Computed values

* Zr₂SnSb₂ (P4/mbm, tetragonal): r2SCAN states at the Fermi level per eV per atom of its element (Zr 4d) 0.66, states at the Fermi level per eV per atom of its element (Sn 5s) 0.010, states at the Fermi level per eV per atom of its element (Sn 5p) 0.55, states at the Fermi level per eV per atom of its element (Sb 5s) 0.047, states at the Fermi level per eV per atom of its element (Sb 5p) 0.20
* CaZn₂TeO₆ (R3, rhombohedral): r2SCAN shifted to the HSE06 gap refractive index at long wavelengths 1.89, electronic permittivity 3.57, refractive index at 589 nm 1.92, birefringence at long wavelengths 0.026, birefringence at 589 nm 0.027, Abbe number 40
* NiFe₂O₄ (NFO) (P4₁22, tetragonal): r2SCAN+U site moments (Ni) 1.65 μB; vs expt.: NiFe2O4 (inverse spinel, Fd-3m): ordered moment 2.22 μB (for Ni, octahedral B site, neutron diffraction)
* C7H8N2S (P21/c): r2SCAN+rVV10 volume 9.8 Å³/atom
* Y₄Ru₂Cu (R3̄m, rhombohedral): r2SCAN (remark: metallic, and in good metals electrons carry most of the heat) bulk over shear modulus 2.74, longitudinal sound speed 4.39 km/s, transverse sound speed 2.17 km/s, mean sound speed 2.44 km/s, Debye temperature 258 K, minimum lattice thermal conductivity 0.61 W/(m K)
* ordered Hf₂In₀.₅Al₀.₅N (P6̄m2, hexagonal): r2SCAN mean Bader charge (Hf) 1.44 e, mean Bader charge (In) -0.90 e, mean Bader charge (Al) -0.89 e, mean Bader charge (N) -2.00 e
* Sr₃Sb₂ (tristrontium diantimonide) (P3̄m1, trigonal): HSE06 calculated band gap 0.97 eV
* TiNi15Si4 (P4/mmm): r2SCAN interband ε2 (3 eV) 13, interband ε2 (5 eV) 8.3
* SrAu₃Ge₂ (C2/m, monoclinic): r2SCAN resistivity times mean free path along worst axis 28.0 ×10⁻¹⁶ Ω m²
* TaVO₅ (P4/n, tetragonal): r2SCAN hole mass (in the ab plane) 1.9 m_e, hole mass (along c) 1.9 m_e
* ordered Co₃Ge₀.₅Si₀.₅ (P4/mmm, tetragonal): r2SCAN volume 11.0 Å³/atom
* LiO2 (Immm): r2SCAN field gradient Vzz (Li) -0.07 ×10²¹ V/m², field gradient's asymmetry (Li) 0.66, quadrupole coupling size (Li) 0.072 MHz, highest NQR line (Li) 0.039 MHz, field gradient Vzz (O) 22.3 ×10²¹ V/m², field gradient's asymmetry (O) 0.87
* Bi6CoO8(SO4)2 (C2): r2SCAN+U shifted to the HSE06 gap refractive index at long wavelengths 2.07, electronic permittivity 4.30, refractive index at 589 nm 2.13, birefringence at long wavelengths 0.099, birefringence at 589 nm 0.110, Abbe number 27
* TiRhPdCu (Pmmm, orthorhombic): r2SCAN (remark: metallic, and in good metals electrons carry most of the heat) electronic thermal conductivity by Wiedemann Franz at 300 K 51 W/(m K), bulk over shear modulus 2.24, longitudinal sound speed 5.78 km/s, transverse sound speed 3.06 km/s, mean sound speed 3.42 km/s, Debye temperature 426 K, minimum lattice thermal conductivity 1.2 W/(m K)
* Nb₆NiSn₂ (P6̄2m, hexagonal): r2SCAN mean Bader charge (Nb) 0.61 e, mean Bader charge (Ni) -1.48 e, mean Bader charge (Sn) -1.09 e
* SrTeSe₂ (P1, triclinic): r2SCAN r2SCAN gap without the coupling 0.55 eV
* SrRhCd₂ (Cmcm, orthorhombic): r2SCAN permittivity at 633 nm (ε1) -8.4, permittivity at 633 nm (ε2) 14
* Na₂SrCeS₄ (P2/m, monoclinic): r2SCAN electron density of states mass 35 m_e, effective density of conduction states at 300 K 5.1e+21 per cm³, distance to the next conduction band 0.00 eV, hole mass 1.8 m_e, hole density of states mass 4.3 m_e, effective density of valence states at 300 K 2.3e+20 per cm³
* BaIr₂O₆ (P3̄1m, trigonal): GW (G0W0@HSE06) calculated band gap 1.61 eV
* Tl₃TcF₇ (Cm, monoclinic): r2SCAN+rVV10 Neel temperature 1.3 K, mean field temperature 2.4 K, Curie Weiss temperature -4.8 K, magnon bandwidth 0.63 meV, fastest magnon speed 0.40 km/s, slowest magnon speed 0.09 km/s
* KLiMnO2 (C2/m): r2SCAN+U bulk over shear modulus 2.18, longitudinal sound speed 5.44 km/s, transverse sound speed 2.90 km/s, mean sound speed 3.24 km/s, Debye temperature 406 K, minimum lattice thermal conductivity 1.1 W/(m K)
* C₃₀H₂₄CoN₄O₁₄ (P1̄, triclinic): r2SCAN+rVV10 nearest neighbours (H–O) 0.99 Å, nearest neighbours (H–C) 1.08 Å, nearest neighbours (C–O) 1.22 Å, nearest neighbours (N–O) 1.31 Å, nearest neighbours (C–C) 1.37 Å, nearest neighbours (Co–O) 2.05 Å
* Zr₂IrSi₂ (Immm, orthorhombic): r2SCAN states at the Fermi level per eV per atom of its element (Zr 4d) 0.84, states at the Fermi level per eV per atom of its element (Ir 5d) 0.61, states at the Fermi level per eV per atom of its element (Si 3p) 0.11
* CaCrF₅ (Immm, orthorhombic): r2SCAN+U nearest neighbours (Cr–F) 1.88 Å, nearest neighbours (Ca–F) 2.19 Å
* CsZnPdF6 (Imma): HSE06 calculated band gap 2.65 eV
* Fe₁₀O₁₁ (P1̄, triclinic): r2SCAN+U electron mass (at 2° from [10−1]) 37 m_e
* RbH₅P₂O₈ (rubidium pentahydrogen diphosphate) (C2/c, monoclinic): r2SCAN distance to the next valence band 0.00 eV
* Mg6Se5S (C2/m): r2SCAN elastic constant (C44) 46.6 GPa, elastic constant (C55) 46.7 GPa, elastic constant (C66) 48.2 GPa, elastic constant (C15) 2.4 GPa, elastic constant (C25) -2.6 GPa, elastic constant (C35) 0.0 GPa
* Ba2RhTiO6 (Fm-3m): r2SCAN formation energy -2.62 eV/atom
* GdYCu₂O₂Se₂ (P4mm, tetragonal): HSE06 calculated band gap 2.44 eV
* K₂PbBi₂ (C2/m, monoclinic): r2SCAN+rVV10 states at Fermi level with spin-orbit coupling 0.09 per eV per atom
* Li₂C₅O₅·2H₂O (C2/c, monoclinic): r2SCAN+rVV10 mean Bader basin volume (Li) 3.1 Å³, mean Bader basin volume (H) 1.8 Å³, mean Bader basin volume (C) 6.8 Å³, mean Bader basin volume (O) 17.9 Å³